First-principles data

| formula | space group | theory | result |
|---|---|---|---|
| Bi5FeTi3O15 | P21 | r²SCAN+U | electric field gradient (EFG) V_zz at iron nuclei 2.58 ×10²¹ V/m²; EFG asymmetry (Fe) 0.68 |
| trigonal LaScCu2Ga2 | P-3m1 | r²SCAN | elastic tensor component C11 188 GPa; elastic tensor component C12 57.8 GPa; elastic tensor component C13 40.3 GPa; elastic tensor component C33 149 GPa; elastic tensor component C44 39.4 GPa; elastic tensor component C14 6.9 GPa |
| Ca5Ga | P4/mmm | r²SCAN | average Bader volume per Ca atom 34.0 Å3; average Bader volume per Ga atom 48.1 Å3 |
| AgMn4O8 | C2/m | r²SCAN+U | nearest-neighbour bond length d(Mn–O) 1.89 Å; nearest-neighbour bond length d(Ag–O) 2.40 Å |
| tetragonal Mg2WPt9 | P4/mmm | r²SCAN | real relative permittivity (n² − k²) at 633 nm -7.4; imaginary part of the dielectric function at 633 nm 46 |
| Tl4GeSiS6 | P1 | r²SCAN+rVV10 | number of 3p electrons per silicon atom in filled states 2.2; number of 3p electrons per sulfur atom in filled states 4.6; occupied S 3p band centre relative to the VBM -2.39 eV |
| cubic Hg2Ni2SF6 | Fd-3m | r²SCAN+U | V/N 14 Å3/atom |
| monoclinic La2Pt4B | P21/m | r²SCAN | average Bader charge of La 1.70 e; average Bader charge of Pt -0.96 e; average Bader charge of B 0.43 e |
| tetragonal AgBi4F13 | I-4 | r²SCAN | average Bader charge of Ag 0.83 e; average Bader charge of Bi 2.29 e; average Bader charge of F -0.77 e |
| tetragonal Ca2MgZn4Al3 | P-4m2 | r²SCAN | average Bader charge of Ca 1.38 e; average Bader charge of Mg 1.44 e; average Bader charge of Zn -1.35 e; average Bader charge of Al 0.41 e |
| V12RhAl3 | Pmmm | r²SCAN | number of 3d electrons per vanadium atom in filled states 4.0; mean energy of the filled vanadium 3d states measured from the Fermi level -1.49 eV; number of 4d electrons per rhodium atom in filled states 8.2; mean energy of the filled rhodium 4d states measured from the Fermi level -3.76 eV; number of 3p electrons per aluminum atom in filled states 2.6; mean energy of the filled aluminum 3p states measured from the Fermi level -2.68 eV |
| Na4Y3PaSe8 | R-3m | r²SCAN+rVV10 | E_form -1.9 eV per atom |
| orthorhombic Lu2Ni3B6 | Cmmm | r²SCAN | average Bader volume per Lu atom 12.2 Å3; average Bader volume per Ni atom 11.1 Å3; average Bader volume per B atom 8.8 Å3 |
| tetragonal PbSnSe2 | P4/mmm | r²SCAN+rVV10 | number of 6s electrons per lead atom in filled states 1.9; mean energy of the filled lead 6s states measured from the Fermi level -8.05 eV; number of 6p electrons per lead atom in filled states 1.6; number of 5s electrons per tin atom in filled states 1.9; mean energy of the filled tin 5s states measured from the Fermi level -6.38 eV; number of 5p electrons per tin atom in filled states 1.7 |
| tetragonal Ag6AuSb | P4/mmm | r²SCAN | real relative permittivity (n² − k²) at 633 nm -17; imaginary part of the dielectric function at 633 nm 13 |
| trigonal CsNpVI6 | P312 | r²SCAN+U | total magnetic moment per atom 0.8 Bohr magnetons per atom |